When cyclo[C(C(C)(CH3))CCHC(CH3)(O)CHCH](ads) → cyclo[C(C(C)(CH2))CCHC(CH3)(O)CHCH](ads) + H(ads) on Ru(10-11) is calculated with harmonic transition-state theory on r2SCAN+rVV10//rev-vdW-DF2 (remark: the same calculation in rev-vdW-DF2 missed its lab check on barriers), the log10 of the forward rate constant in s⁻¹ (200 °C) is 8.3, the log10 of the forward rate constant in s⁻¹ (300 °C) is 9.0, the log10 of the forward rate constant in s⁻¹ (400 °C) is 9.6 and the log10 of the backward rate constant in s⁻¹ (300 °C, per site at unit coverages) is 5.5. When the reaction Ir(MeCp)(cod)* + O* → Ir(MeCp)* + cyclo[CH(O)CH2CH2CHCHCH2CH2CH]* on Ir(211) (cod: 1,5-cyclooctadiene) is calculated with harmonic transition-state theory on RPBE//rev-vdW-DF2 (remark: a much lower path may exist), the log10 of the forward rate constant in s⁻¹ (200 °C, per site at unit coverages) is -13.5, the log10 of the forward rate constant in s⁻¹ (300 °C, per site at unit coverages) is -8.6, the log10 of the forward rate constant in s⁻¹ (400 °C, per site at unit coverages) is -5.1 and the log10 of the backward rate constant in s⁻¹ (300 °C, per site at unit coverages) is -17.6.